Task: estimate the transition-state theory on ωB97M-V//r2SCAN+rVV10 result for the reaction O-[C3H9Si]* + HfI4 → O-HfI3* + [C3H9Si]I at a full inhibitor layer of (dimethylamino)trimethylsilane (bound by SiMe3(NMe2) + H* → SiC3H9* + C2H7N; 2.8 per nm²) on OH-terminated amorphous SiO2 (4.1 OH nm⁻²) (10 Pa gas pressure, 1.45 nm² cell) (remark: not checked against measurements; one patch of a glass that a learned potential made; the slab has a lower form; with estimated vibrations).
Answer: log10 of the rate constant of the reaction from the adsorbed state in s⁻¹ (250 °C) -2.8

Q: What does transition-state theory on ωB97M-V//r2SCAN+rVV10 give for the reaction O-H* + Hf(MeCp)2Me(OMe) → O-Hf(MeCp)2(OMe)* + CH4 (Hf(MeCp)2Me(OMe) = methoxo(methyl)bis(methylcyclopentadienyl)hafnium) at a full inhibitor layer of (dimethylamino)trimethylsilane (bound by SiMe3(NMe2) + H* → SiC3H9* + C2H7N; 2.5 per nm²) on OH-terminated amorphous HfO2 (6.7 OH nm⁻²) (10 Pa gas pressure, 1.19 nm² cell) (remark: not checked against measurements; a spectator ligand has slipped on or left its metal; one patch of a glass that a learned potential made; with estimated vibrations)?
A: The log10 of the rate constant of the reaction from the adsorbed state in s⁻¹ (250 °C) is -17.5.

Task: estimate the transition-state theory on rev-vdW-DF2//r2SCAN+rVV10 result for the reaction [C7H5O2]* + MoO2Cl2 → Cl* + [C7H5O2]MoO2Cl at a full inhibitor layer of benzoic acid (bound by PhCOOH + NH2* → C7H5O2* + NH3; 4.3 per nm²), less one molecule per cell, on amorphous Si3N4 with surface densities of 4.3 NH2 and 4.3 NH per nm² (10 Pa gas pressure, 1.16 nm² cell) (remark: not checked against measurements; from a constrained structure, not a true saddle; its edge-sharing tetrahedra may be unusually reactive; one patch of a glass that a learned potential made; the slab has a lower form; the true top may be higher; with estimated vibrations).
Answer: log10 of the rate constant of the reaction from the adsorbed state in s⁻¹ (400 °C) 1.4

Q: What does transition-state theory on optB88-vdW//r2SCAN+rVV10 give for the reaction Ru(tmm)(CO)3 → Ru(tmm)(CO)2* + CO* (Ru(tmm)(CO)3 = tricarbonyl(trimethylenemethane)ruthenium) on bare Ru(0001) (1.01 nm² cell, gas at 10 Pa) (remark: r2SCAN+rVV10 missed its lab check on sticking probabilities; an unconfirmed saddle; the adsorbed molecule has a nearly broken bond; with estimated vibrations)?
A: The log10 of the rate constant of the reaction from the adsorbed state in s⁻¹ (250 °C) is 11.9.